the aqueous cleavage of the Si-O bond of Si(OSiH3)F2-OSiH3 (a cluster model of SiO2) by H2PO4⁻, 3 further explicit waters, etchant at 1 mol/L, associative path
functional: ωB97M-V/SMD//B3LYP-D4
remark: this method missed its lab check
effective activation Gibbs energy at 25 °C (maximum rise above the lowest preceding minimum, reactants included): 38.4 kJ/mol
log10 of the reaction rate per bond in 1/s from the Eyring equation at 25 °C with 1 M etchant: 6.1
common logarithm of the per-bond second-order rate constant k2 in L mol⁻¹ s⁻¹ (Eyring theory, 25 °C, infinite dilution): 6.1

wurtzite gallium nitride, W_Ga, net spin 1 μB at charge +2 and 2 μB at charge +1
functional: DD-r2SCAN
remark: such values missed their lab check
full width at half maximum of the emission band at 0 K for electron capture at charge +2: 0.46 eV
spectral width of the emission at T = 0 K (h⁺ capture, initial q = +1): 0.47 eV

Ti6O (P-31m, trigonal)
functional: r2SCAN + Boltzmann transport with electron-phonon scattering
remark: this method missed its lab check on Hall coefficients for a constant mean free path; so anisotropic that a polycrystal's value can lie far from the mean
ordinary Hall effect (OHE) coefficient in a weak a-axis magnetic field at 295 K (negative for electrons): -1.70 ×10⁻¹⁰ m³/C
initial slope dρ_H/dB of the ordinary Hall resistivity at 295 K for B ∥ c (negative if electron-like): 0.527 ×10⁻¹⁰ m³/C
ordinary Hall effect (OHE) coefficient averaged over orientations at 295 K (weak field, negative for electrons): -0.957 ×10⁻¹⁰ m³/C
lattice-scattering-limited Hall mobility at 295 K based on averages over directions: 1.5 cm2/V·s

tungsten mononitride (Pm-3m, cubic), F trapped at a vacancy of W, F next to 3 W, host N displaced off the lattice sites, including the vacancy's formation, F taken from F2 gas, removed W referred to the pure element
functional: RPBE on rescaled r2SCAN geometries
remark: not checked against measurements
E_sol (no ZPE): 0.02 eV
solution energy including r2SCAN zero-point energy: 0.05 eV

dissociation of adsorbed MoO2(C2H5)F into adsorbed MoO2(C2H4)F and H on Mo(110)
functional: rev-vdW-DF2
remark: this method puts whole depositions too far uphill
ΔE_rxn (species adsorbed separately): -0.85 eV

HfBr4 adsorbed on bare Ru(0001), coverage 0.99 per nm², intact
functional: r2SCAN+rVV10
surface preparation energy (distortion to the adsorption geometry): 0.28 eV
E_def(adsorbate): 3.41 eV
ΔE_int of the deformed adsorbate and slab: -7.41 eV
non-local dispersion part of the adsorption energy: -1.07 eV
ΔZPE of adsorption: 0.01 eV
maximum harmonic frequency of the adsorbate: 235 1/cm

magnesium oxide (Fm-3m, cubic), H_i-H_i, charge 0, atom: O with 1 H at 1.11 Å and 3 Mg at 1.92 to 1.93 Å, 1.1 Å from the defect
functional: DFT-r2SCAN
ground-state Bader charge of O: -1.51 e
change in O Bader charge relative to the perfect crystal: 0.16 e

Ca3Rh8B6 (Fmmm, orthorhombic), r2SCAN structure, axes a < b < c
functional: DFT-PBEsol
specific Sharvin conductance, (111) plane: 0.361 ×10¹⁵ S/m²

the aqueous cleavage of the Si-C bond of Si(NH2)3-CH2SiH3 (a cluster model of SiCN) by HF2⁻, 3 further explicit waters, etchant at 1 mol/L, associative path
functional: ωB97M-V/C-PCM//B3LYP-D4
remark: this method missed its lab check
ΔG of the product complex vs. separated reactants (25 °C): -90.8 kJ/mol

gas-phase dissociation PhNO2⁺ → C6H4NO2 (SMILES O=[N+]([O-])c1[c]cccc1) + H⁺, parent molecule: nitrobenzene
functional: ωB97M-V//ωB97X-D3(BJ)
remark: not checked against measurements
D(0 K): 8.64 eV

hydroxylated monoclinic ZrO2(-111) with 4.5 bridging OH nm⁻², reaction Hf(NO3)4 → Hf(NO3)3* + NO3*, 1.33 nm² cell
functional: r2SCAN+rVV10
dTS(Hf–O) of the bond formed in the reaction: 2.02 Å
dTS(O–Zr) of the bond formed in the reaction: 3.22 Å
shorter of the two scissile hafnium–oxygen bond distances at the transition state: 4.65 Å
longer of the two scissile Hf–O bond lengths in the TS geometry: 6.50 Å
lower bound for the imaginary normal-mode frequency of the first-order saddle point: 73 1/cm
ΔZPE‡ relative to the separated reactants: 0.01 eV

the gas-phase ion-pair formation e⁻ + Ta(NtBu)(NMe2)3 → Ta(NMe2)3⁺ + NtBu⁻ + e⁻
functional: r2SCAN-D4//ωB97X-D3(BJ)
remark: not checked against measurements
thermodynamic threshold energy at 0 K: 10.55 eV

an isolated pair of neutral Na and Si atoms, lowest electronic state found
functional: scalar-relativistic r2SCAN
energy of the highest occupied orbital at an internuclear distance of 2.4 Å: -3.88 eV

Ti(cyclo[CCHCHCHCH])Cp adsorbed on Si-terminated C54-TiSi2(111)
functional: optB88-vdW//rev-vdW-DF2
remark: the same calculation in rev-vdW-DF2 missed its lab check
formation energy relative to Ti(s), CH4(g) and H2(g): 8.75 eV

gas-phase ion-pair formation e⁻ + i-C3F7 → CF3CF⁻ + CF3⁺ + e⁻, parent molecule: heptafluoroisopropyl radical
functional: r2SCAN-D4//ωB97X-D3(BJ)
remark: not checked against measurements
thermodynamic threshold energy at 0 K: 10.94 eV

a-Al2O3 with a surface OH coverage of 7.2 per nm², reaction AlMe3 → AlMe2* + Me* (AlMe3 = trimethylaluminium) at a full inhibitor layer of bis(dimethylamino)dimethylsilane (bound by SiMe2(NMe2)2 + H* → SiC4H12N* + C2H7N; 1.8 per nm²), 1.11 nm² cell
functional: HSE06-D3(BJ)//r2SCAN+rVV10
remark: not checked against measurements; from a constrained structure, not a true saddle; one patch of a glass that a learned potential made; the slab has a lower form; the true top may be higher
transition-state energy relative to the separated reactants: -0.29 eV
activation energy from the adsorbed state: 1.40 eV
ΔE‡ shift of the TS level by the inhibitor (inhibited − uninhibited, best site on each): 1.04 eV